DFT results

DD-RSH-CAM predicts that Se on N's site in Si2ON2 in Cmc21 has a minimum Se–Si interatomic distance in charge state +1 of 2.20 Å, a displacement of Se from the lattice site in charge state +1 of 0.92 Å, a minimum Se–Si interatomic distance in charge state -1 of 2.18 Å, a displacement of Se from the lattice site in charge state -1 of 2.24 Å, a minimum Se–Si interatomic distance in charge state -3 of 2.44 Å and a displacement of Se from the lattice site in charge state -3 of 2.24 Å. DD-RSH-CAM gives Se on N's site in β-Si3N4 in P63/m (on the 2c site with 3 Si neighbours at a mean 1.73 Å) a minimum Se–Si interatomic distance in charge state -1 of 2.14 Å and a displacement of Se from the lattice site in charge state -1 of 0.29 Å.